DFT results

orthorhombic ordered NbW<sub>0.5</sub>Mo<sub>1.5</sub> in Cmm2, No. 35, biaxial ε<sub>∥</sub> = -1%, (001) plane by LDA → density of states within about 0.2 eV of the Fermi energy 0.517 states/eV per atom
orthorhombic ordered Ta<sub>0.5</sub>Nb<sub>0.5</sub>As<sub>0.5</sub>P<sub>0.5</sub> in Pmm2, No. 25, [010] axis strained uniaxially by -1.6% by PBEsol (remark: doubtful) → density of states within about 0.2 eV of the Fermi energy 0.143 states/eV per atom
fluorite-type PtGa<sub>2</sub>, biaxial ε<sub>∥</sub> = +0.8%, (001) plane by PBE → density of states within about 0.2 eV of the Fermi energy 0.422 states/eV per atom, average electron speed at the Fermi level 9.812 10⁵ m/s, strain energy 0.474 meV atom⁻¹, average in-plane normal stress (+ tensile, − compressive) 0.645 GPa
monoclinic ordered NiGe<sub>0.25</sub>Si<sub>0.75</sub> in Pm, No. 6, [001] axis strained uniaxially by +0.8% by PBE → density of states within about 0.2 eV of the Fermi energy 0.311 states/eV per atom, strain energy 0.362 meV atom⁻¹, applied uniaxial stress (σ > 0 for tension) 0.823 GPa
monoclinic ordered ZrSe<sub>1.5</sub>Te<sub>0.5</sub> in Cm, No. 8, biaxial ε<sub>∥</sub> = +0.5%, (100) plane by LDA → density of states within about 0.2 eV of the Fermi energy 0.139 states/eV per atom, strain energy 0.420 meV atom⁻¹, average in-plane normal stress (+ tensile, − compressive) 0.582 GPa
VS2, sheet by PBEsol → density of states within about 0.2 eV of the Fermi energy 0.339 states/eV per atom, near-E<sub>F</sub> spin polarization -14.16 %, maximum atom-resolved spin moment 0.784 Bohr magnetons
hcp Cu by PBE (remark: doubtful) → density of states within about 0.2 eV of the Fermi energy 0.326 states/eV per atom
monoclinic manganese rhenium sulfide MnReS<sub>4</sub> in P2/m, No. 10 by PBE → density of states within about 0.2 eV of the Fermi energy 0.347 states/eV per atom, near-E<sub>F</sub> spin polarization -15.29 %, maximum atom-resolved spin moment 0.935 Bohr magnetons